transition-state theory on r2SCAN+rVV10 predicts that tricarbonyl(cycloheptatriene)molybdenum adsorbed on a full inhibitor layer of 3-hexyne (bound by hexyne → C6H9* + ½ H2; 2.8 per nm²), less one molecule per cell, on TiN (100), bare (1.78 nm² surface unit cell) (remark: not checked against measurements; its electronic state is in doubt; with estimated vibrations) has an activation energy for molecular desorption from the Arrhenius equation at 250 °C of 1.34 eV, a log10 of the prefactor of molecular desorption in s⁻¹ at 250 °C of 20.2, a log10 of the rate constant for non-dissociative desorption in s⁻¹ at 150 °C of 4.3, a log10 of the rate constant for non-dissociative desorption in s⁻¹ at 250 °C of 7.3 and a log10 of the rate constant for non-dissociative desorption in s⁻¹ at 350 °C of 9.4.
optB88-vdW//r2SCAN+rVV10 predicts that the reaction Mo(MeCp)(CO)2(NO) → Mo(MeCp)(CO)(NO)* + CO (Mo(MeCp)(CO)2(NO) = dicarbonyl(methylcyclopentadienyl)(nitrosyl)molybdenum) at a full inhibitor layer of (dimethylamino)trimethylsilane (bound by SiMe3(NMe2) + H* → SiC3H9* + C2H7N; 2.8 per nm²), less one molecule per cell, on amorphous SiO2 surface bearing 4.1 OH groups per nm² (1.45 nm² surface unit cell) (remark: not checked against measurements; one patch of a glass that a learned potential made; the slab has a lower form) has an energy change of reaction from isolated reactants to adsorbed products of 0.65 eV and a reaction energy from the separated reactants to the separated products of 0.88 eV.
rev-vdW-DF2//r2SCAN+rVV10 predicts that the reaction Hf(NMe2)4 → C8H23HfN4* + H* (by C-H scission; Hf(NMe2)4 = tetrakis(dimethylamido)hafnium) at a full inhibitor layer of (dimethylamino)trimethylsilane (bound by SiMe3(NMe2) → SiC5H14N* + ½ H2; 2.2 per nm²), less one molecule per cell, on bare Ru(10-10) surface (0.92 nm² surface unit cell) (remark: not checked against measurements; crowded by its periodic images; its electronic state is in doubt; r2SCAN+rVV10's magnetism here may be an artefact) has a reaction barrier from the adsorbed state of 0.47 eV.
transition-state theory on r2SCAN+rVV10 predicts that MoCl5 adsorbed on a full inhibitor layer of aniline (bound by aniline → C6H6N* + ½ H2; 3.9 per nm²) on bare Cu(100) surface (supercell area 1.01 nm², p_gas = 10 Pa) (remark: not checked against measurements; it binds more strongly between the inhibitors; rates may be too high at low temperature; the adsorbed precursor is ionized, so this holds only at about one per cell; with estimated vibrations) has a common logarithm of the fraction of sites occupied by the intact molecule at equilibrium at 400 °C, disregarding reactions of -4.3.